DFT results

[rev-vdW-DF2] reaction Sc(CH3NCH2)(N(CH3)2)2* → Sc(N(CH3)2)2* + CH3NCH2* on Al/Sc-terminated Al3Sc(111) (remark: this method puts whole depositions too far uphill): reaction energy (each species adsorbed separately) = -0.26 eV
[ωB97M-V//ωB97X-D3(BJ)] the gas-phase dissociative ionization e⁻ + CF3OCF3 → CF3OCF2⁺ + F + 2 e⁻, parent molecule: bis(trifluoromethyl) ether: thermochemical threshold energy at 0 K = 13.45 eV
[DD-r²SCAN] silicon, tin–platinum complex (SnSi–PtSi), total magnetization (μB): 0 for q = +2, 1 for q = +1 (remark: such barriers missed their lab check, and real ones can be far lower): Marcus capture barrier (electron capture at charge +2) = 1.99 eV, classical capture barrier from the configuration-coordinate curves (hole capture at charge +1) = 0.01 eV, Marcus capture barrier (hole capture at charge +1) = 0.01 eV
[ωB97M-V//ωB97X-D3(BJ)] gaseous NbS, name: niobium monosulfide: change in the cation's energy on relaxing from the neutral's geometry = -0.02 eV
[rev-vdW-DF2] a 5-layer stack of WS2 in AbA CaC AcA BaB AbA stacking, sites lettered from the bottom, anions in capitals (remark: not checked against measurements): lattice constant (fixed at the lone layer's) = 3.170 Å, interlayer binding energy (per interface) = 22.71 meV/Å², electrostatic potential step (vacuum above minus below) = 122.4 mV, out-of-plane 2D polarization (positive upward) = 1.084 pC/m
[PBE0-D3(BJ)//ωB97X-D3(BJ)] gas-phase reaction of Ru(CO)3 with SiH2Cl2 giving the oxidative-addition product Ru(SiH2Cl)Cl(CO)3 (remark: the same calculation in ωB97M-V missed its lab check on transition metals' reaction enthalpies): reaction enthalpy at 298 K = -172.0 kJ/mol
[r²SCAN+rVV10] rutile TiO2 with 1 Ti replaced by Zr in a supercell of 8 formula units, (101) epi layer, fully strained to RuO2, sp. gr. P-1 (remark: not checked against measurements; for one orientation of the dopants): effective coordination number of Zr = 6, largest displacement of Zr from its ideal site = 0.00 Å, largest displacement of O from its ideal site = 0.16 Å
[RPBE on rescaled r²SCAN geometries] single C atom inserted into amorphous W2N, in one cell, at the most stable site, with nearby atoms W 2.04, W 2.10, W 2.21, W 2.30, W 2.30, W 2.37 Å away, without zero-point energy (remark: not checked against measurements; the glass itself settled at a site, which makes this unsure; a learned potential made the glass): solution energy at the most stable site (per atom, from diamond) = -0.61 eV
[r2SCAN] amorphous In-Ga-Zn oxide (In:Ga:Zn = 2:3:1), O atom (neighbours Ga at 1.86 Å (which has 4 O), In at 2.13 Å (6 O), In at 2.18 Å (5 O); 3.17 Å from the defect) at an O vacancy (charge +1; the missing O was bonded to 1 In, 2 Ga and 1 Zn; nearest metals Ga at 1.8 Å, Ga at 2.3 Å, In at 2.3 Å, Zn at 2.8 Å and Ga at 3.4 Å) (remark: a learned potential made the glass; this form is never the stable one in HSE06): net s spin on the atom (in its PAW sphere) = 0.003 electrons, net p spin on the atom (in its PAW sphere) = 0.048 electrons
[PBE0-D3(BJ)] the gas-phase reaction FeCpH(CO)2 → FeH(CO)2 + Cp: shortest Fe-C distance to the leaving ligand in the reactant = 2.082 Å, longest Fe-C distance to the leaving ligand in the reactant = 2.091 Å, total Wiberg-Mayer bond order to the leaving ligand = 1.22, Bader charge on the leaving ligand in the reactant = -0.21 e, electronic dissociation energy to unrelaxed fragments = 549 kJ/mol
[ωB97X-D3(BJ)] gaseous Ru(NH3)⁻, quartet, in loosely held pieces, anion of: ammineruthenium: Ru-N distance = 3.444 Å
[r²SCAN+rVV10] H_i• bound to lattice nitrogen at the (10-10) 180° domain boundary of wurtzite AlN, inversion boundary IDB* with zigzag structure, defect with q = +1, periodic wall area 185 Å² per defect, wall moved without bending (remark: not checked against measurements; the path didn't fully converge; uncorrected for its images' field, which can attract the wall): barrier for the wall to step through the defect (easier direction) = 5.055 eV, barrier for the wall to step through the defect (harder direction) = 5.798 eV, highest overall climb for the wall to pass the defect (easier direction) = 6.593 eV, highest overall climb for the wall to pass the defect (harder direction) = 6.693 eV